First-principles data

Cs3AlO3 (P21/c), (010) surface, ending in Cs over Cs and O, from the bulk band edges / HSE / ionization energy: 3.05 eV
cubic InGa7Sb8 (indium gallium antimonide) (F-43m), (110) surface plane, outermost layer InGa3Sb4, subsurface Ga4Sb4, from the bulk band edges / r²SCAN+rVV10 / ionization energy: 4.63 eV
monoclinic MgZn2Se3 (magnesium zinc selenide) (Cc), (33-1) surface plane, outermost layer MgZn2Se3, subsurface MgZn2Se3, from the bulk band edges / HSE / ionization energy: 6.51 eV
rhombohedral Cu2NiMn3O8 (copper nickel manganese oxide) (R-3m), (10-11) surface plane, outermost layer half a plane of Mn, subsurface Cu, from the bulk band edges / r²SCAN / ionization energy: 3.97 eV
cristobalite-type boron phosphate (112) (I-4), outermost layer half a plane of O, subsurface 2 O and BP, from the bulk band edges / HSE / ionization energy: 11.45 eV
hexagonal BaNb10SiO19 (0001) (P6_3), outermost layer half a plane of Ba, subsurface 3 O, from the bulk band edges / r²SCAN / ionization energy: 4.71 eV
orthorhombic YTi2O5 (yttrium titanium oxide) (Pmmn), (021) surface plane, outermost layer O (out of TiO), subsurface O, Ti (out of TiO) and O, from the bulk band edges / HSE / ionization energy: 5.37 eV
orthorhombic SrNb8O14 (strontium niobium oxide) (Pbam), (110) surface plane, outermost layer half a plane of Sr2O2, subsurface Nb, from the bulk band edges / HSE / ionization energy: 4.26 eV
RbCrI3 (C2/c), (001) surface, ending in Rb over 2 I, from the bulk band edges / r²SCAN+U+rVV10 / ionization energy: 4.77 eV
orthorhombic LiTbO2 (lithium terbium oxide) (Pnma), (011) surface plane, outermost layer O, subsurface Li, from the bulk band edges / r²SCAN (remark: 4f levels left out) / ionization energy: 5.74 eV
monoclinic Pb2Ti3O8 (lead titanium oxide) (C2/m), (31-1) surface plane, outermost layer O, subsurface O and Ti, from the bulk band edges / HSE / ionization energy: 6.12 eV
trigonal barium tetragermanate (10-11) (P321), outermost layer half a plane of O, subsurface Ge2O3, from the bulk band edges / HSE / ionization energy: 8.69 eV
hexagonal WMoSe4 (tungsten molybdenum selenide) (P-6m2), (0001) surface plane, outermost layer Se, subsurface Mo, from the bulk band edges / HSE / ionization energy: 5.24 eV
hexagonal In2BP3O12 (10-12) (P6_3/m), outermost layer O (out of InO), subsurface half a plane of O, half a plane of O, half a plane of O, half a plane of O, P, P, In (out of InO) and 2 O, from the bulk band edges / r²SCAN / ionization energy: 9.66 eV
InIrSe3 (R-3), (0001) surface, ending in 3 Se over Ir, from the bulk band edges / HSE / ionization energy: 6.35 eV
monoclinic Ba2MgB2S6 (20-1) (C2/m), outermost layer S, subsurface B, from the bulk band edges / HSE / ionization energy: 6.82 eV
tetragonal AgCuIn2Se4 (silver copper indium selenide) (I-4), (101) surface plane, outermost layer Se, subsurface In, Se and In, from the bulk band edges / HSE / ionization energy: 5.82 eV
orthorhombic phospham (001) (P2_12_12_1), outermost layer H, subsurface N and P, from the bulk band edges / HSE / ionization energy: 7.86 eV
monoclinic Ba2MgO3 (barium magnesium oxide) (C2/c), (001) surface plane, outermost layer O, subsurface Ba, from the bulk band edges / r²SCAN / ionization energy: 4.68 eV
Sr2Fe2OSe2F2 (I4/mmm), (101) surface, ending in half a plane of Fe over Se, from the bulk band edges / HSE / ionization energy: 5.51 eV
tetragonal Ag2InGaTe4 (silver indium gallium telluride) (I-4), (001) surface plane, outermost layer half a plane of AgGa, subsurface 2 Te, from the bulk band edges / HSE / ionization energy: 4.80 eV
tetragonal PdSi3P4 (102) (I-42m), outermost layer PdSi3P4, subsurface PdSi3P4, from the bulk band edges / HSE / ionization energy: 5.70 eV
hexagonal NaBeAs (sodium beryllium arsenide) (P6_3/mmc), (10-10) surface plane, outermost layer half a plane of Na, subsurface BeAs, from the bulk band edges / r²SCAN / ionization energy: 2.71 eV
kotoite-type manganese orthoborate (011), outermost layer O, subsurface MnO, from the bulk band edges / HSE / ionization energy: 5.80 eV
monoclinic lithium indium tungstate (130) (C2/c), outermost layer O (out of LiO), subsurface half a plane of O, half a plane of In2W2O2, O, half a plane of O, O, O, Li (out of LiO) and WO, from the bulk band edges / r²SCAN / ionization energy: 8.61 eV
scheelite yttrium niobate (001), outermost layer 2 O, subsurface YNb, from the bulk band edges / HSE / ionization energy: 8.47 eV
spinel magnesium scandium sulfide (110), outermost layer half a plane of S, subsurface half a plane of Sc, half a plane of S and MgScS2, from the bulk band edges / HSE / ionization energy: 6.87 eV
BaCr2O7 (C2/c), (010) surface, ending in 2 O over 4 O, 2 O and 2 Cr, from the bulk band edges / r²SCAN / ionization energy: 8.87 eV
orthorhombic Rb2Pt3S4 (rubidium platinum sulfide) (Fmmm), (001) surface plane, outermost layer Rb, subsurface 2 S, from the bulk band edges / r²SCAN+rVV10 / ionization energy: 3.47 eV
cubic perovskite silver niobate (210), outermost layer half a plane of AgO, subsurface NbO2, from the bulk band edges / r²SCAN / ionization energy: 6.28 eV
monoclinic CdZnTe2 (cadmium zinc telluride) (Cm), (11-1) surface plane, outermost layer CdZnTe2, subsurface CdZnTe2, from the bulk band edges / HSE / ionization energy: 5.69 eV
orthorhombic MgInBr3 (magnesium indium bromide) (Pnma), (101) surface plane, outermost layer Br, subsurface In, from the bulk band edges / HSE / ionization energy: 6.34 eV